DFT results

According to HSE06-D3(BJ)//r2SCAN+rVV10, the etch step (*O)3Si(CH3) + HF(g) + H2O(g) → (*O)3SiF + CH4(g) + H2O(g) (HF replacing CH3, with H2O as the proton's relay) on α-cristobalite SiO2(101) with 4.9 Si-CH3 per 100 Å² (1.63 nm² supercell) (remark: not checked against measurements) has a co-adsorption energy of both molecules before reaction (negative if bound) of -0.85 eV, a reaction energy (from the separated reactants to the separated products) of -1.50 eV, a reaction energy (from the separated reactants to the adsorbed products, before desorption) of -1.90 eV and a desorption energy of both gaseous products of 0.40 eV.
According to r2SCAN+rVV10, the etch step (*N)2(*NH)SiCl + HF(g) + HF(g) → (*N)(*NH)SiClF + *NH + HF(g) (HF breaking the Si-N back bond (to *N), with a second HF as the proton's relay) on β-Si3N4(0001) (Cl: 6.0 nm⁻², NH: 6.0 nm⁻²) (1.50 nm² supercell) (remark: not checked against measurements) has a co-adsorption energy of both molecules before reaction (negative if bound) of -0.61 eV, a reaction energy (from the separated reactants to the separated products) of 0.23 eV, a reaction energy (from the separated reactants to the separated products, at the best site found) of -0.10 eV and a reaction energy (from the separated reactants to the adsorbed products, before desorption) of -0.01 eV.